| formula | case | theory | remark | ΔEB(O 1s) with respect to the pristine-film O average [eV] |
|---|---|---|---|---|
| amorphous form of InGaZnO4 | O atom (neighbours Ga at 1.90 Å (which has 4 O), In at 2.11 Å (5 O), In at 2.13 Å (5 O); 2.66 Å from the defect) at an O vacancy holding one H (charge -1; as H on metal; the missing O was bonded to 1 In, 1 Ga and 1 Zn; nearest metals In at 1.8 Å, Zn at 1.9 Å, Ga at 2.1 Å, In at 2.7 Å and In at 3.5 Å) | HSE06 ΔSCF on r²SCAN geometries | not checked against measurements; a learned potential made the glass; it may ionize in a larger cell; metals trap two of the electrons, and in HSE06 such forms are almost never as stable as charge +1; without the cell's charged background, about 0.2 eV higher per unit of positive charge | 0.20 |